DFT results

r2SCAN meta-GGA predicts that an In atom (with a share of the trapped electrons; neighbours O at 2.13, 2.15, 2.19 and 2.33 Å; nearest metal Ga at 2.73 Å; 4.96 Å from the defect) at an O vacancy holding one H (charge -1; as H on metal; the missing O was bonded to 3 Ga; nearest metals Ga at 1.9 Å, Ga at 2.4 Å, Ga at 2.5 Å, Ga at 2.7 Å and Zn at 3.4 Å) in a-InGaZnO4 obtained at a quenching rate of 3 K ps⁻¹ (remark: not checked against measurements; a learned potential made the glass; it may ionize in a larger cell; metals trap two of the electrons, and in HSE06 such forms are almost never as stable as charge +1; without the cell's charged background, about 0.2 eV higher per unit of positive charge; with the core hole its sign may differ) has an In 1s binding energy shift in the initial-state approximation, relative to the In mean in the pristine film of 0.25 eV and an In 1s binding energy shift without final-state effects, relative to the same atom in the absence of the defect of -0.24 eV.